First-principles data

Formula & System & Method & Remark & O 1s binding energy (referenced to the vacuum level of the adsorbate-free surface, calibrated to one measured line) [eV] & Binding energy offset of the oxygen 1s photoemission peak from the substrate's own peak [eV] \\
\hline
α-cristobalite SiO2(101) with 4.9 single silanols per nm² & O atom (in a molecule with no bond to the surface; bonded to C; one of 2 alike) of intact adsorbed RuCpEt(CO)2, coverage 0.61 per nm² & PBEsol ΔSCF on r²SCAN+rVV10 geometries & its lab check passed, but had no case like this & 539.06 & 1.12 \\
bare (001) surface of monoclinic HfO$_{2}$ & surface O atom (bonded to 2 Hf, and to Ti of the adsorbate; 0.3 Å below the adsorbate-free surface's top heavy atom) beside intact adsorbed TiCl4, coverage = 0.95/nm2 & HSE06 ΔSCF on r²SCAN+rVV10 geometries & its lab check passed, but had no case like this; the surface is metastable, as it has a lower form; at best metastable, as a reacted form is lower & 536.68 & 0.63 \\